DFT results

monoclinic UYTl$_{2}$Se$_{4}$ (space group P2/m) by r2SCAN+rVV10 => abs(m$_{spin}$) on U (SOC) 2.46 μ_B
rhombohedral Pa$_{3}$Li$_{4}$NaSe$_{8}$ (space group R$\bar{3}$m) by r2SCAN => abs(m$_{spin}$) on Pa (SOC) 1.01 μ_B, net spin moment with SOC 3.77 μB per formula unit
Ba2MgTaO6 (space group Fm-3m) by r2SCAN => abs(m$_{spin}$) on O (SOC) 0.17 μ_B, net spin moment with SOC 1.00 μB per formula unit
tetragonal Ce$_{4}$GePo$_{3}$ (space group I4/mmm) by r2SCAN+rVV10 => abs(m$_{spin}$) on Ce (SOC) 1.05 μ_B, net spin moment with SOC 4.40 μB per formula unit
triclinic VCr$_{3}$Te$_{8}$ (space group P$\bar{1}$) by r2SCAN+rVV10 => abs(m$_{spin}$) on Cr (SOC) 2.93 μ_B, abs(m$_{spin}$) on V (SOC) 1.47 μ_B, abs(m$_{spin}$) on Te (SOC) 0.18 μ_B, net spin moment with SOC 8.74 μB per formula unit
trigonal Fe$_{4}$TiHf (space group P$\bar{3}$m1) by r2SCAN => abs(m$_{spin}$) on Hf (SOC) 0.54 μ_B, abs(m$_{spin}$) on Ti (SOC) 1.09 μ_B, abs(m$_{spin}$) on Fe (SOC) 2.51 μ_B, net spin moment with SOC 7.11 μB per formula unit
tetragonal Pt$_{2}$IrRh$_{3}$ (space group P4/mmm) by r2SCAN => abs(m$_{spin}$) on Pt (SOC) 0.20 μ_B
monoclinic TaC$_{10}$N$_{2}$H$_{10}$Cl$_{4}$ (space group C2/m) by r2SCAN+rVV10 => abs(m$_{spin}$) on Ta (SOC) 0.37 μ_B